DFT results

Within r²SCAN+rVV10, Sr2PaNpS6 in P21/c is found to have a sizes of spin moments (with spin-orbit coupling, Np) of 3.41 μB and a net spin moment (with spin-orbit coupling) of 3.84 μB per formula unit.
Within r2SCAN meta-GGA, Na2 Pa1 S4 Sc1 in P2/m is found to have a sizes of spin moments (with spin-orbit coupling, Sc) of 0.22 μB and a sizes of spin moments (with spin-orbit coupling, Pa) of 0.95 μB.